Computed values

formula & case & method & remark & saddle-point energy relative to the isolated reactants [eV] \\
\hline
monoclinic HfO$_{2}$($\bar{1}$11) hydroxylated to 2.3 OH/nm² at terminal sites and 2.3 OH/nm² at bridging sites & reaction O-H* + MoCl5 → O-MoCl4* + HCl (with that O pulled off the surface), supercell area of 1.31 nm² & r²SCAN+rVV10 & this method missed its lab check on barriers; a lower path may exist; other bonds change too & -2.04 \\